Simulation summary

LDA+SOC predicts that NaLiTa2S4 in P-3m1 has a compression modulus of 95 GPa.
r2SCAN gives Al4CN2O in No. 121 (remark: without LO-TO splitting) an ω_max(Γ) of 839 cm⁻¹.
HSE06 gives BTaO4 in F-43m (remark: without LO-TO splitting) an ω_max(Γ) of 1179 cm⁻¹.
SevenNet-0 (machine-learned potential) gives HfSc3Ir2 in No. 42 a G_VRH of 6.24 GPa, an aggregate Young's modulus Y (VRH) of 18.38 GPa, a polycrystalline Poisson's ratio ν (Hill average) of 0.472, a polycrystalline longitudinal elastic wave velocity vl of 3.504 km/s, a transverse acoustic velocity vT in polycrystalline form of 0.806 km/s and a ΘD (elastic) of 100.8 K.
PBEsol gives Ti4Pt4In2BiSb in I-4 (+3% uniaxial strain along [110]) a lowest optical-branch frequency at the BZ center (negative for an imaginary mode) of 69.65 cm⁻¹.
WC gives Ta2MoZn in P4/mmm (remark: doubtful) an avg. Fermi velocity vF of 3.860 10⁵ m/s.
PET-OMat-S (machine-learned potential) predicts that Pb2CaSnTe4 in No. 10 has a G_VRH of 20.19 GPa, an aggregate Young's modulus Y (VRH) of 51.87 GPa, a polycrystalline Poisson's ratio ν (Hill average) of 0.284, a polycrystalline longitudinal elastic wave velocity vl of 3.196 km/s, a transverse acoustic velocity vT in polycrystalline form of 1.754 km/s and a ΘD (elastic) of 179.2 K.
PET-MAD-S 1.6 (machine-learned potential) gives NbRuZn2 in P4/mmm an E_f of -0.13 eV per atom.
r2SCAN predicts that moly disilicide in No. 123 has a ρ of 5.153 g cm⁻³, an average nearest-neighbor distance of 2.517 angstrom, an a-axis lattice constant of 4.045 angstrom, a cell length c of 2.995 angstrom and a mean bond length between the Si site and its 6 nearest neighbours of 2.631 angstrom. When MoSi2 (I4/mmm) is measured, the density is 6.31 g/cm³ (given as specific gravity).
SevenNet-l3i5 (machine-learned potential) predicts that SrBi2HfO6 in R3 (at 9 GPa) has a V/N of 14.7 Å³ per atom.
M06-2X predicts that In2GaAl3As6 in No. 115 (in the In2GaAl3Sb6 lattice) has a calculated energy gap of 1.99 eV.
PET-OMat-S (machine-learned potential) predicts that Ba3Mg2Cu2As4 in No. 164 has an elastic tensor component C44 of 31.97 GPa, a polycrystalline Poisson's ratio ν (Hill average) of 0.225, a polycrystalline longitudinal elastic wave velocity vl of 4.290 km/s, a transverse acoustic velocity vT in polycrystalline form of 2.555 km/s and a ΘD (elastic) of 282.4 K.
r2SCAN+D3(BJ) predicts that In2AlAs2Sb in No. 119 has a V/N of 28.0 Å³ per atom.
HSE06 gives ordered In0.25Ga0.75P0.25Sb0.75 in No. 160 a V/N of 28.0 Å³ per atom.
PBEsol predicts that RbAu3Se2 in No. 164 has an E_f of -0.37 eV per atom.
SCAN predicts that Mg4AuSn in No. 97 has an E_f of -0.33 eV per atom.